Calculated properties

compound; case; method; remark; result
H2O2-mediated Ge–O bond scission in the SiGe model cluster GeH(SiH3)2-OH in water without cleavage of the etchant's O–O bond; microsolvated by 3 additional H2O, c(etchant) = 1 mol/L, direct path without an adduct; r²SCAN-D4/SMD//B3LYP-D4; this method missed its lab check; "reactant-complex free energy at 25 °C, referenced to the free reactants 18.8 kJ/mol; ΔG(separated reactants → TS, 25 °C) for concerted Ge–O bond formation and cleavage with 4 H transfers 67.2 kJ/mol; Gibbs energy ΔG of the post-reactive complex relative to the reactants at infinite separation (25 °C) 13.4 kJ/mol"
H3O⁺-assisted hydrolysis of Si(OSiH3)(OH)2–OH (a cluster mimicking SiO2) at the Si–O bond in water; associative pathway, 3 additional explicit waters, etchant concentration 1 mol/L; ωB97M-V/SMD//B3LYP-D4; "this method missed its lab check; probably too high, as the hydronium must stay beside the bond"; "reactant-complex free energy at 25 °C, referenced to the free reactants 28.7 kJ/mol; relative Gibbs energy of TS1 (Si-O bond forming and H transfer, 25 °C, separated reactants taken as zero) 71.4 kJ/mol; ΔG(separated reactants → intermediate adduct) at 25 °C 60.8 kJ/mol; relative Gibbs energy of TS2 (Si-O cleavage and H transfer, 25 °C, separated reactants = 0) 71.0 kJ/mol; Gibbs energy ΔG of the post-reactive complex relative to the reactants at infinite separation (25 °C) 30.2 kJ/mol"
the aqueous cleavage of the Ti-O bond of Ti(OH)3-OTi(OH)3 (a cluster model of TiO2) by acid hydrolysis with H3O⁺; 4 further explicit waters, etchant at 1 mol/L, hydrolysis; ωB97M-V/C-PCM//B3LYP-D4; "this method missed its lab check; includes the metal's uptake of water; the metal may hold too few waters; forms with a further bridge, which can be much lower, were left out"; "reactant-complex free energy at 25 °C, referenced to the free reactants -45.4 kJ/mol; Gibbs energy of the activated complex for titanium–oxygen bond rupture minus that of the isolated reactants at 25 °C 15.6 kJ/mol; Gibbs energy ΔG of the post-reactive complex relative to the reactants at infinite separation (25 °C) -14.3 kJ/mol"
aqueous cleavage of the Si-O bond of Si(CH=CH2)(CH3)2-OSiH3 (a cluster model of a silylated oxide or low-k film) by H3PO4; microsolvated by 3 additional H2O, c(etchant) = 1 mol/L, direct path without an adduct; ωB97M-V/C-PCM//B3LYP-D4; this method missed its lab check; "reactant-complex free energy at 25 °C, referenced to the free reactants 33.8 kJ/mol; ΔG(separated reactants → TS, 25 °C) for concerted Si–O bond formation and cleavage with 3 H transfers 105.6 kJ/mol; Gibbs energy ΔG of the post-reactive complex relative to the reactants at infinite separation (25 °C) 16.9 kJ/mol"
aqueous cleavage of the Zn-O bond of Zn(OH)(H2O)2-OGa(OH)2(H2O) (a cluster model of an oxide of In, Ga, Zn or Sn, such as IGZO or ITO) by H2O2 (keeping its O-O bond); 1 M etchant, 3 more waters treated explicitly, bond from the metal to the incoming group forms first; ωB97M-V/SMD//B3LYP-D4; "this method missed its lab check; includes the metal's uptake of water; the metal may hold too few waters; forms with a further bridge, which can be much lower, were left out"; "reactant-complex free energy at 25 °C, referenced to the free reactants -8.2 kJ/mol; Gibbs energy ΔG of the post-reactive complex relative to the reactants at infinite separation (25 °C) 6.6 kJ/mol"
HF/H3PO4-driven aqueous cleavage of the Si-N bond in the SiO_xN_y model cluster Si(OSiH3)3-NHSiH3; associative reaction path, 1 M etchant as a preformed complex, 3 added explicit waters; LC-ωPBE-D3(BJ)/SMD//B3LYP-D4; this method missed its lab check; "reactant-complex free energy at 25 °C, referenced to the free reactants 22.2 kJ/mol; Gibbs free energy of the first transition state (Si-F bond formation and 2 H transfers) relative to the separated reactants at 25 °C 53.0 kJ/mol; ΔG(separated reactants → intermediate adduct) at 25 °C 3.6 kJ/mol; Gibbs free energy change ΔG on going from the separated reactants to the second TS (Si–N scission) at 25 °C 19.4 kJ/mol; Gibbs energy ΔG of the post-reactive complex relative to the reactants at infinite separation (25 °C) -28.1 kJ/mol"
the aqueous cleavage of the Si-N bond of Si(SiH3)2(NH2)-NHSiH3 (a cluster model of silicon-rich nitride) by HF2⁻; 3 further explicit waters, etchant at 1 mol/L, associative path; ωB97M-V/SMD//B3LYP-D4; this method missed its lab check; "reactant-complex free energy at 25 °C, referenced to the free reactants 27.9 kJ/mol; Gibbs free energy of the first intermediate (adduct) relative to the separated reactants at 25 °C -24.5 kJ/mol; relative free energy of TS2 at 25 °C (Si-F bond formation, separated reactants taken as zero) 24.0 kJ/mol; G(INT2, adduct) − G(separated reactants) at 25 °C -6.3 kJ/mol; Gibbs free energy change for forming the third intermediate (adduct) from the isolated reactants at 25 °C 9.5 kJ/mol; TS4 Gibbs energy ΔG referenced to the separate reactants at 25 °C (transfer of hydrogen) 22.7 kJ/mol"
the aqueous cleavage of the Hf-O bond of HfF3-OHf(OH)3 (a cluster model of HfO2) by H3PO4; 3 further explicit waters, etchant at 1 mol/L, a path on which the metal first binds the new group; ωB97M-V/SMD//B3LYP-D4; "this method missed its lab check; includes the metal's uptake of water; the metal may hold too few waters; forms with a further bridge, which can be much lower, were left out"; "reactant-complex free energy at 25 °C, referenced to the free reactants -111.1 kJ/mol; G_rel of the 1st intermediate (intact bond, new metal-bound group other than H2O, T = 25 °C, referenced to separated reactants) -158.7 kJ/mol; free energy of the hydrogen-transfer transition state TS2 with respect to the isolated reactants at 25 °C -142.2 kJ/mol; G(INT2) − G(separated reactants) at 25 °C (bond intact, new non-aqua ligand on the metal) -169.4 kJ/mol; Gibbs free energy of TS3 (Hf-O bond cleavage) relative to the separated reactants at 25 °C -116.2 kJ/mol; Gibbs energy ΔG of the post-reactive complex relative to the reactants at infinite separation (25 °C) -127.5 kJ/mol"
the aqueous cleavage of the Si-C bond of Si(OH)F2-CH3 (a cluster model of a low-k organosilicate) by water (helped by ethylenediamine); 3 further explicit waters, etchant at 1 mol/L, associative path; PBE0-D3(BJ)/SMD//B3LYP-D4; this method missed its lab check; "reactant-complex free energy at 25 °C, referenced to the free reactants -7.2 kJ/mol; Gibbs free energy of the first transition state (Si-O bond formation and 2 H transfers) relative to the separated reactants at 25 °C 36.7 kJ/mol; ΔG(separated reactants → intermediate adduct) at 25 °C -1.6 kJ/mol; relative free energy of TS2 at 25 °C (Si-C cleavage and H transfer, separated reactants taken as zero) 137.0 kJ/mol; Gibbs energy ΔG of the post-reactive complex relative to the reactants at infinite separation (25 °C) -87.1 kJ/mol"
the aqueous oxidation of the Si-Ge bond of Si(OH)F2-GeH3 (a cluster model of SiGe) by H2O2; 3 further explicit waters, etchant at 1 mol/L, multistep oxidation; r²SCAN-D4/SMD//B3LYP-D4; this method missed its lab check; "reactant-complex free energy at 25 °C, referenced to the free reactants 17.4 kJ/mol; ΔG(separated reactants → intermediate adduct) at 25 °C 28.9 kJ/mol; ΔG(isolated reactants → TS2) at 25 °C (Ge-O formation, Si-Ge and O-O cleavage and H transfer in TS2) 22.8 kJ/mol; Gibbs energy ΔG of the post-reactive complex relative to the reactants at infinite separation (25 °C) -455.2 kJ/mol"
aqueous-phase reaction of HF with the cyclic silicon nitride cluster SiF2NH(SiH2NH) that breaks the Si–N bond of SiF2-NH; associative pathway, 3 additional explicit waters, etchant concentration 1 mol/L; DLPNO-CCSD(T)/CBS//B3LYP-D4 plus ωB97M-V/SMD solvation; this method missed its lab check; "reactant-complex free energy at 25 °C, referenced to the free reactants 33.0 kJ/mol; relative Gibbs energy of TS1 (Si-F bond forming and H transfer, 25 °C, separated reactants taken as zero) 39.5 kJ/mol; Gibbs free energy of the first intermediate (adduct) relative to the separated reactants at 25 °C 26.5 kJ/mol; G(INT2, adduct) − G(separated reactants) at 25 °C -75.6 kJ/mol; Gibbs energy ΔG of the post-reactive complex relative to the reactants at infinite separation (25 °C) -135.9 kJ/mol"
the aqueous cleavage of the Si-N bond of Si(CH3)(OH)2-NHSiH3 (a cluster model of SiCN) by HF2⁻ with NH4⁺; 3 further explicit waters, etchant at 1 mol/L, its parts already together, associative path; PBE0-D3(BJ)/SMD//B3LYP-D4; this method missed its lab check; "reactant-complex free energy at 25 °C, referenced to the free reactants 22.6 kJ/mol; Gibbs free energy change at 25 °C from the separated reactants to transition state 1 (Si-F bond-forming step) 61.0 kJ/mol; Gibbs free energy of the first intermediate (adduct) relative to the separated reactants at 25 °C 54.0 kJ/mol; free energy of the hydrogen-transfer transition state TS2 with respect to the isolated reactants at 25 °C 56.7 kJ/mol; G(INT2, adduct) − G(separated reactants) at 25 °C 16.6 kJ/mol; Gibbs energy ΔG of the post-reactive complex relative to the reactants at infinite separation (25 °C) -30.5 kJ/mol"
the aqueous oxidation of the Si-Si bond of Si(SiH3)2F-SiH3 (a cluster model of silicon) by H2O2 with HCl; 3 further explicit waters, etchant at 1 mol/L, its parts already together, one-step oxidation; ωB97M-V/SMD//B3LYP-D4; this method missed its lab check; "reactant-complex free energy at 25 °C, referenced to the free reactants 12.8 kJ/mol; ΔGTS relative to separated reactants, 2 Si-O bond formations, Si-Si scission, O-O scission and transfer of 2 H, 25 °C 103.4 kJ/mol; Gibbs energy ΔG of the post-reactive complex relative to the reactants at infinite separation (25 °C) -508.1 kJ/mol"
water-driven Si-H bond cleavage of the silicon native oxide model Si(OSiH3)(SiH3)2-H in aqueous solution with H3PO4 assisting; associative pathway, 3 additional explicit waters, etchant concentration 1 mol/L; LC-ωPBE-D3(BJ)/SMD//B3LYP-D4; this method missed its lab check; "reactant-complex free energy at 25 °C, referenced to the free reactants 21.3 kJ/mol; Gibbs free energy change at 25 °C from the separated reactants to transition state 1 (Si-O bond-forming step) 87.2 kJ/mol; Gibbs free energy of the first intermediate (adduct) relative to the separated reactants at 25 °C 78.4 kJ/mol; G(INT2, adduct) − G(separated reactants) at 25 °C 90.2 kJ/mol; Gibbs energy of the third transition state relative to the separated reactants (Si-H breaks and 2 H transfers, 25 °C) 97.8 kJ/mol; Gibbs energy ΔG of the post-reactive complex relative to the reactants at infinite separation (25 °C) -41.9 kJ/mol"
neutral hydrolysis of the B–O bond of the borosilicate glass model cluster B(OH)2–OSi(OH)3 in water; no further explicit waters, etchant at 1 mol/L, direct path with no adduct; ωB97M-V/C-PCM//B3LYP-D4; this method missed its lab check; "reactant-complex free energy at 25 °C, referenced to the free reactants 8.0 kJ/mol; Gibbs free energy of the TS relative to separated reactants, B-O formation with B-O cleavage and H transfer, at 25 °C 151.7 kJ/mol; Gibbs energy ΔG of the post-reactive complex relative to the reactants at infinite separation (25 °C) 6.6 kJ/mol"
Si–Ge bond cleavage in Si(GeH3)(OH)2-GeH3 (a cluster model of SiGe) by OH⁻ in aqueous solution; 1 explicit waters beyond the reactants, c(etchant) = 1 mol/L, associative; r²SCAN-D4/SMD//B3LYP-D4; "this method missed its lab check; with so few waters the separated reactants lie too high, so the etchant seems too reactive"; "reactant-complex free energy at 25 °C, referenced to the free reactants -38.3 kJ/mol; Gibbs free energy of the first transition state (Si-O bond formation and 2 H transfers) relative to the separated reactants at 25 °C 16.6 kJ/mol; Gibbs free energy of the first intermediate (adduct) relative to the separated reactants at 25 °C -32.5 kJ/mol; Gibbs free energy change ΔG on going from the separated reactants to the second TS (Si–Ge scission) at 25 °C -30.4 kJ/mol; Gibbs energy of the 2nd intermediate with respect to the infinitely separated reactants at 25 °C (bond ruptured, new group attached to the centre) -75.4 kJ/mol; free energy of the third activated complex (H transfer) relative to the sum of the individual reactant free energies at 25 °C -65.0 kJ/mol"